Crystal  Space group  Functional  Formation energy per atom [eV per atom]
trigonal CrO8RbS2  P-3, no. 147  r2SCAN+U  -1.93
trigonal Ni2PdSb6  P-31m, no. 162  r2SCAN  -0.22
hexagonal Ca5O13V3  P63/m, no. 176  r2SCAN  -3.02
orthorhombic AlLiNa2P2  Cmce, no. 64  r2SCAN  -0.78
orthorhombic InO5V2  Cmcm, no. 63  r2SCAN+U  -2.28
rhombohedral In3O6Sn  R-3, no. 148  r2SCAN  -1.70
Mg(HSeO3)2  P21/c  r2SCAN  -1.32
Na3Y(CO3)3  Ama2  r2SCAN  -2.15